- KNiF4 (P-62m): r2SCAN+U ρ 3.44 g cm⁻³, energy relative to the most stable decomposition products 72 meV/atom
- rhombohedral ThOI (R-3m, No. 166): r2SCAN+rVV10 ρ 7.91 g cm⁻³, E_coh 6.29 eV atom⁻¹
- orthorhombic Ag2S (Cmcm, No. 63): r2SCAN+D4 ρ 7.01 g cm⁻³, energy relative to the most stable decomposition products -46 meV/atom [lab value: Ag2S (α, monoclinic, P21/c): density 7.23 g/cm³]
- NaAu2Zn3 (P6/mmm): r²SCAN ρ 9.38 g cm⁻³, E_coh 2.32 eV atom⁻¹, density of states at the Fermi level 0.36 per eV per atom